Simulation summary

clean Ru(0001) surface, O atom (in C2H3O; bonded to C, and to Ru of the surface) of reacted MeCHO (split into C2H3O (on Ru) and H (on Ru)), areal coverage of 0.99 per square nanometer by r²SCAN+rVV10 (remark: other products may be lower) -> length of the O–C bond 1.26 Å, adsorbate–substrate bond distance d(O–Ru) 2.12 Å, height z (z = 0 at the top heavy atom of the adsorbate-free surface) 2.0 Å
α-cristobalite SiO2 (101) with silanol number αOH = 4.9 nm⁻² (single silanols), O atom (in C4H11O3Si; bonded to C and Si) of the adsorbed product of the step O-Si(OEt)3* + H2O → O-Si(OH)(OEt)2* + EtOH (earlier: Si(OEt)4 binds at O-H and loses OEt as EtOH), areal coverage of 0.61 per square nanometer by r²SCAN+rVV10 (remark: the product may have lower forms) -> length of the O–C bond 1.44 Å, length of the O–Si bond 1.61 Å, height z (z = 0 at the top heavy atom of the adsorbate-free surface) 2.1 Å
clean (110)-oriented RuAl surface, O atom (in CHO2; bonded to C, and to Al and Ru of the surface) of reacted HCOOH (split into CHO2 (on Al and Ru) and H (on Ru)), areal coverage of 1.00 per square nanometer by r²SCAN+rVV10 (remark: other products may be lower) -> length of the O–C bond 1.32 Å, adsorbate–substrate bond distance d(O–Al) 1.90 Å, adsorbate–substrate bond distance d(O–Ru) 2.31 Å, height z (z = 0 at the top heavy atom of the adsorbate-free surface) 1.7 Å
Ir(111) with a quarter monolayer of O adsorbed at fcc hollows in a (2×2) pattern, O atom (bonded to C) of intact adsorbed CO, areal coverage of 0.98 per square nanometer by r²SCAN+rVV10 -> length of the O–C bond 1.14 Å, height z (z = 0 at the top heavy atom of the adsorbate-free surface) 1.9 Å
bare Si(100), with buckled dimers (p(2×2)), O atom (bonded to C and Al, and to Si of the surface) of intact adsorbed AlMe2(OiPr), coverage 0.85 per nm² by r²SCAN+rVV10 (remark: at best metastable, as a reacted form is lower) -> length of the O–C bond 1.48 Å, length of the O–Al bond 1.93 Å, adsorbate–substrate bond distance d(O–Si) 1.75 Å, height z (z = 0 at the top heavy atom of the adsorbate-free surface) 1.4 Å
bare Mo(110), O atom (in C6H5CoO; bonded to C, and to 2 Mo of the surface) of the adsorbed product of the step CoCp(CO)2 → Co(C5H5)(CO)* + CO*, coverage 0.89 per nm² by r²SCAN+rVV10 (remark: the product may have lower forms) -> length of the O–C bond 1.35 Å, minimum adsorbate–substrate bond length d(O–Mo) 2.16 Å, maximum O–Mo bond distance to the substrate 2.35 Å, height z (z = 0 at the top heavy atom of the adsorbate-free surface) 1.8 Å
clean Rh(111) surface, O atom (bonded to C, and to Rh of the surface; accepting an H bond from O) of intact adsorbed acetylacetone (enol), areal coverage of 1.01 per square nanometer by r²SCAN+rVV10 -> length of the O–C bond 1.36 Å, adsorbate–substrate bond distance d(O–Rh) 2.05 Å, accepted H-bond length (H···acceptor, O donor) 1.62 Å, height z (z = 0 at the top heavy atom of the adsorbate-free surface) 2.0 Å
(0001)-oriented α-Al2O3 with its surface hydroxylated to 15.3 bridging OH per nm², O atom (in a molecule with no bond to the surface; bonded to C; accepting 2 H bonds from O) of intact adsorbed HCOOH, areal coverage of 0.73 per square nanometer by r²SCAN+rVV10 -> length of the O–C bond 1.22 Å, smallest hydrogen–acceptor separation in hydrogen bonds donated to this atom by oxygen 1.98 Å, height z (z = 0 at the top heavy atom of the adsorbate-free surface) 2.6 Å
amorphous HfO2 with a surface OH density of 6.7 nm⁻², O atom (bonded to C and Hf; accepting an H bond from O) of intact adsorbed Hf(OMe)4, areal coverage of 0.84 per square nanometer by r²SCAN+rVV10 (remark: one small patch, and a learned potential made the glass) -> length of the O–C bond 1.40 Å, length of the O–Hf bond 2.00 Å, accepted H-bond length (H···acceptor, O donor) 1.74 Å, height z (z = 0 at the top heavy atom of the adsorbate-free surface) 0.2 Å